{"compound": "surface-fluorinated monoclinic HfO2(001) bearing 7.6 bridging fluorine atoms per square nanometer", "system": "O atom (bonded to H and C, and to Hf of the surface; donating an H bond to O) of intact adsorbed EtOH, 0.95 nm⁻² coverage", "method": "PBEsol ΔSCF on r²SCAN+rVV10 geometries", "remark": "its lab check passed, but had no case like this; one of several forms of this termination; the surface is metastable, as it has a lower form", "EB(O 1s) (adsorbate-free surface E_vac = 0, calibrated to one experimental line) [eV]": 539.11, "ΔBE(O 1s) vs. the substrate peak [eV]": 2.60}
{"compound": "amorphous SiO2 with 4.1 OH per nm²", "system": "O atom (in C2H7O2Si; bonded to C and Si; accepting an H bond from O) of the adsorbed product of the step O-SiMe(OMe)2* + H2O → O-SiMe(OH)(OMe)* + MeOH (earlier: SiMe(OMe)3 binds at O-H and loses OMe as MeOH), coverage 0.69 per nm²", "method": "r²SCAN ΔSCF on r²SCAN+rVV10 geometries", "remark": "its lab check passed, but had no case like this; one small patch, and a learned potential made the glass; the surface is metastable, as it has a lower form; the product may have lower forms", "EB(O 1s) (adsorbate-free surface E_vac = 0, calibrated to one experimental line) [eV]": 538.24, "ΔBE(O 1s) vs. the substrate peak [eV]": 0.04, "O 1s initial-state shift vs. the substrate line [eV]": -0.10, "O 1s final-state shift vs. the substrate line [eV]": 0.14}
{"compound": "bare Rh(111)", "system": "O atom (bonded to N) of intact adsorbed Co(CO)3(NO), coverage 1.01 per nm²", "method": "RPBE ΔSCF on r²SCAN+rVV10 geometries", "remark": "its lab check passed, but had no case like this; at best metastable, as a reacted form is lower; a charge-transfer final state, so the main line may lie higher", "BE(O 1s) relative to the Fermi edge with single-line experimental calibration [eV]": 532.72}
{"compound": "adsorbate-free Pd (111) facet", "system": "O atom (bonded to H and C) of intact adsorbed HCOOH, 0.95 nm⁻² coverage", "method": "RPBE ΔSCF on r²SCAN+rVV10 geometries", "BE(O 1s) relative to the Fermi edge with single-line experimental calibration [eV]": 533.04}
{"compound": "Ge(100)-(2×1), with one OH and one H on each dimer, and every OH on the same side of the row", "system": "surface O atom (bonded to Ge, and to Si of the adsorbate; 0.1 Å above the adsorbate-free surface's top heavy atom) beside the adsorbed product of the step O-H* + SiCl4 → O-SiCl3* + HCl, coverage 0.78 per nm²", "method": "r²SCAN ΔSCF on r²SCAN+rVV10 geometries", "remark": "its lab check passed, but had no case like this; the product may have lower forms", "EB(O 1s) (adsorbate-free surface E_vac = 0, calibrated to one experimental line) [eV]": 536.22}
{"compound": "clean rutile-TiO2(110) slab", "system": "O atom (in ClMoO2; bonded to Mo, and to Ti of the surface) of reacted MoO2Cl2 (split into ClMoO2 (on O and Ti) and Cl (on Ti)), 0.87 nm⁻² coverage", "method": "r²SCAN ΔSCF on r²SCAN+rVV10 geometries", "remark": "its lab check passed, but had no case like this; other products may be lower", "EB(O 1s) (adsorbate-free surface E_vac = 0, calibrated to one experimental line) [eV]": 536.94, "ΔBE(O 1s) vs. the substrate peak [eV]": 0.88, "O 1s initial-state shift vs. the substrate line [eV]": 0.58, "O 1s final-state shift vs. the substrate line [eV]": 0.30}
{"compound": "(111)-oriented silicon with its outermost atoms capped 1:1 by CH3", "system": "O atom (in N2O; bonded to N, and to Si of the surface) of reacted N2O (turned into CH3N2O (with CH3 from the slab, on Si)), 0.87 nm⁻² coverage", "method": "PBEsol ΔSCF on r²SCAN+rVV10 geometries", "remark": "other products may be lower", "EB(O 1s) (adsorbate-free surface E_vac = 0, calibrated to one experimental line) [eV]": 536.15}
{"compound": "hydroxylated (0001) surface of α-Al2O3 with OH coverages of 5.1 nm⁻² (terminal) and 5.1 nm⁻² (bridging)", "system": "surface O atom (bonded to 3 Al; accepting an H bond from N; 2.4 Å below the adsorbate-free surface's top heavy atom) beside reacted NH3 (turned into NH4 (with H from the slab, with no bond to the surface)), 0.73 nm⁻² coverage", "method": "HSE06 ΔSCF on r²SCAN+rVV10 geometries", "remark": "other products may be lower", "EB(O 1s) (adsorbate-free surface E_vac = 0, calibrated to one experimental line) [eV]": 536.04, "ΔBE(O 1s) vs. the substrate peak [eV]": -0.45}
{"compound": "Mo(110)–amorphous Al2O3–Mo(110) junction with O added at an areal density of 6.2 nm⁻²", "system": "O atom (bonded to 3 Mo at 2.07 to 2.18 Å; 3.3 Å from the defect's centre; 1.3 Å outside the electrode's outer plane) at Ti on Al's site (2.3 Å into the amorphous Al2O3 from the electrode's outer plane) in a stack", "method": "LAK ΔSCF on r²SCAN geometries", "remark": "atoms' shifts narrowly missed their lab check; one small model of the interface; the stack has a lower, rebuilt form; includes a wider rearrangement of the stack; atoms move off their sites; the oxide's binding energies are probably too high", "O 1s XPS peak position in binding energy (EF = 0, calibrated to one measured peak) [eV]": 530.19}
{"compound": "adsorbate-free Mo (110) facet", "system": "O atom (bonded to C and Si, and to Mo of the surface; one of 2 alike) of intact adsorbed SiPh(OMe)3, 0.65 nm⁻² coverage", "method": "r²SCAN ΔSCF on r²SCAN+rVV10 geometries", "remark": "its lab check passed, but had no case like this", "BE(O 1s) relative to the Fermi edge with single-line experimental calibration [eV]": 533.31}
{"compound": "Si0.5Ge0.5(100) surface with OH bound to the Si atom and H to the Ge atom of each dimer, on alternating sides of the row", "system": "surface O atom (bonded to Si, and to Zr of the adsorbate; 0.1 Å above the adsorbate-free surface's top heavy atom) beside reacted ZrCp(NMe2)3 (turned into C11H24N3Zr (with H from the slab, on O)), 0.82 nm⁻² coverage", "method": "PBEsol ΔSCF on r²SCAN+rVV10 geometries", "remark": "its lab check passed, but had no case like this; one random arrangement of the alloy; other products may be lower", "EB(O 1s) (adsorbate-free surface E_vac = 0, calibrated to one experimental line) [eV]": 534.53}
{"compound": "hydroxylated wz-ZnO(0001) (5.6 μ-OH nm⁻²)", "system": "surface O atom (bonded to H and Zn, and to Sn of the adsorbate; donating an H bond to O; 0.6 Å above the adsorbate-free surface's top heavy atom) beside the adsorbed product of the step O-H* + SnBr4 → O-SnBr3* + HBr, 0.92 nm⁻² coverage", "method": "PBEsol ΔSCF on r²SCAN+rVV10 geometries", "remark": "its lab check passed, but had no case like this; the slab has an unscreened polarization field; the slab's own field lowers the top's lines by roughly 0.2 eV against the substrate's; the product may have lower forms", "EB(O 1s) (adsorbate-free surface E_vac = 0, calibrated to one experimental line) [eV]": 534.60, "ΔBE(O 1s) vs. the substrate peak [eV]": 1.08}
{"compound": "adsorbate-free W (110) facet", "system": "O atom (in OH; bonded to H, and to 2 W of the surface; donating an H bond to O) of reacted BuPO3H2 (split into C4H10O2P (on W) and OH (on W)), 0.67 nm⁻² coverage", "method": "RPBE ΔSCF on r²SCAN+rVV10 geometries", "remark": "its lab check passed, but had no case like this; other products may be lower", "BE(O 1s) relative to the Fermi edge with single-line experimental calibration [eV]": 531.41}
{"compound": "bare β-Ga2O3 (010) surface", "system": "O atom (in O2; bonded to O, and to Ga of the surface; accepting an H bond from O; one of 2 alike) of reacted H2O2 (split into O2 (on Ga) and 2 × H (on O)), 0.73 nm⁻² coverage", "method": "HSE06 ΔSCF on r²SCAN+rVV10 geometries", "remark": "its lab check passed, but had no case like this; the surface is metastable, as it has a lower form; other products may be lower; less sure, as electrons probably drifted into a level that the hole pulls down", "EB(O 1s) (adsorbate-free surface E_vac = 0, calibrated to one experimental line) [eV]": 537.58, "ΔBE(O 1s) vs. the substrate peak [eV]": 1.29}
{"compound": "clean (10-10) surface of GaN", "system": "O atom (bonded to N and Ga of the surface) of adsorbed atomic O, 1.01 nm⁻² coverage", "method": "PBEsol ΔSCF on r²SCAN+rVV10 geometries", "remark": "its lab check passed, but had no case like this", "EB(O 1s) (adsorbate-free surface E_vac = 0, calibrated to one experimental line) [eV]": 535.66}
{"compound": "bare C54-TiSi2(001)", "system": "O atom (in C6MoO5; bonded to C, and to Ti of the surface) of reacted Mo(CO)6 (split into C6MoO5 (on Si and Ti) and O (on Si and Ti)), coverage 0.64 per nm²", "method": "RPBE ΔSCF on r²SCAN+rVV10 geometries", "remark": "its lab check passed, but had no case like this; the thin slab distorts; the surface is metastable, as it has a lower form; other products may be lower", "BE(O 1s) relative to the Fermi edge with single-line experimental calibration [eV]": 533.02}